DFT results

HISS predicts that As2Ga4PSb in #115 has a volume of 23 Å³ per atom.

r2SCAN-L predicts that In2SSi in #166 has a formation energy of -0.1 eV per atom.

PBEsol gives intermetallic Ca2GaAl in #63 a resistivity at 300 K of 33 μΩ cm.

PBEsol gives intermetallic TiPdNiAl in #216 a volume of 14 Å³ per atom.

PBEsol predicts that Rb2Au2HfS4 (rubidium gold hafnium sulfide) in #21 (remark: without LO-TO splitting) has a highest zone-center phonon frequency of 354 cm⁻¹.

vdW-DF predicts that AsB3PSb in #44 has a formation energy of 0.1 eV per atom.

PET-OMAD-S (machine-learned potential) predicts that C2Ge5Sn in #35 has an elastic Debye temperature of 355.4 K.

optB88-vdW predicts that Ag3In3SeTe5 in #8 (remark: doubtful: it includes the strain energy of another functional's geometry) has an energy of mixing from AgInSe2 and AgInTe2 in the R-3m structure of 5.260 meV/atom.